DFT results

At the LAK on r2SCAN geometries level, a Zn atom (bonded to 4 O at 1.88 to 2.10 Å) in amorphous Ga-Zn oxide (Ga:Zn = 1:1) (defect-free, quenched sample 8) (remark: such values missed their lab check; a learned potential made the glass) shows a ⁶⁷Zn quadrupolar coupling constant C_Q of -27.4 MHz.
According to LAK on r2SCAN geometries, a Zn atom (bonded to 4 O; 3.23 Å from the defect) at interstitial H (charge -1; as a hydroxyl; nearest metals Zn at 2.4 Å, Zn at 2.9 Å, In at 2.9 Å, Zn at 2.9 Å and In at 3.0 Å) in amorphous indium zinc oxide with an atomic In:Zn ratio of 1:3 (remark: such values missed their lab check; a learned potential made the glass; it may ionize in a larger cell; metals trap two of the electrons, and in HSE06 such forms are almost never as stable as charge +1; includes a lasting rearrangement of the glass) has a ⁶⁷Zn quadrupolar coupling constant C_Q of 26.4 MHz.
At the HSE06 on r2SCAN geometries level, a Zn atom (bonded to 3 O; to 4 O without the defect; 2.41 Å from the defect) at an O vacancy holding one H (charge +1; as H on metal; the missing O was bonded to 4 Zn; nearest metals Zn at 1.9 Å, Zn at 1.9 Å, Zn at 2.4 Å, Zn at 3.1 Å and Zn at 3.2 Å) in amorphous indium zinc oxide with an atomic In:Zn ratio of 1:2 (remark: such values missed their lab check; a learned potential made the glass) shows a ⁶⁷Zn quadrupolar coupling constant C_Q of 52.4 MHz.
According to LAK on r2SCAN geometries, a Zn atom (with a share of the trapped electrons; neighbours O at 1.92, 1.99 and 2.26 Å; nearest metal Zn at 2.49 Å; 3.47 Å from the defect) at interstitial H (charge -1; as a hydroxyl; nearest metals Zn at 2.4 Å, Zn at 2.4 Å, Zn at 2.5 Å, Ga at 2.6 Å and Zn at 2.8 Å) in amorphous Ga-Zn oxide (Ga:Zn = 1:5) (remark: such values missed their lab check; a learned potential made the glass; metals trap two of the electrons, and in HSE06 such forms are almost never as stable as charge +1) has a ⁶⁷Zn quadrupolar coupling constant C_Q of 32.4 MHz and a ηQ of 0.34.
At the r2SCAN meta-GGA level, a Zn atom (bonded to 4 O; 3.54 Å from the defect) (the lower in coupling of 2 such) at an O vacancy (charge +2; the missing O was bonded to 1 In and 2 Zn; nearest metals Zn at 2.0 Å, In at 2.1 Å, Zn at 2.4 Å, Zn at 3.4 Å and Zn at 3.4 Å) in amorphous indium zinc oxide with an atomic In:Zn ratio of 1:1 (remark: such values missed their lab check; a learned potential made the glass; includes a lasting rearrangement of the glass) shows a ⁶⁷Zn quadrupolar coupling constant C_Q of 15.7 MHz and a ηQ of 0.83.
At the HSE06 on r2SCAN geometries level, a Zn atom (bonded to 4 O; 3.53 Å from the defect) at an O vacancy holding two H (charge +2; as one H on metal and a hydroxyl; the missing O was bonded to 1 Ga and 3 Zn; nearest metals Ga at 1.6 Å, Zn at 2.1 Å, Zn at 2.1 Å, Zn at 2.6 Å and In at 3.4 Å) in amorphous In-Ga-Zn-O (In:Ga:Zn = 1:3:6) (remark: such values missed their lab check; a learned potential made the glass; the sign means little, as η is near 1) shows a ⁶⁷Zn quadrupolar coupling constant C_Q of 12.5 MHz.
According to LAK on r2SCAN geometries, a Zn atom (bonded to 3 O; 3.54 Å from the defect) at an O vacancy with one H 4.0 Å away (charge -1; as H on metal; the missing O was bonded to 4 Zn; the metals nearest to the vacant site are In at 1.9 Å, Zn at 2.0 Å, Zn at 2.0 Å, Zn at 2.0 Å and In at 3.2 Å) in amorphous indium zinc oxide with an atomic In:Zn ratio of 1:5 (remark: such values missed their lab check; a learned potential made the glass; it may ionize in a larger cell; metals trap two of the electrons, and in HSE06 such forms are almost never as stable as charge +1) has a ⁶⁷Zn quadrupolar coupling constant C_Q of 51.1 MHz.
At the LAK on r2SCAN geometries level, a Zn atom (bonded to 4 O; 3.61 Å from the defect) at an O vacancy (charge +2; the missing O was bonded to 2 Ga and 2 Zn; nearest metals Ga at 1.9 Å, Zn at 2.4 Å, Ga at 2.4 Å, Zn at 2.5 Å and Zn at 3.6 Å) in amorphous In-Ga-Zn oxide (In:Ga:Zn = 2:1:3) (remark: such values missed their lab check; a learned potential made the glass; includes a lasting rearrangement of the glass) shows a ⁶⁷Zn quadrupolar coupling constant C_Q of 29.6 MHz.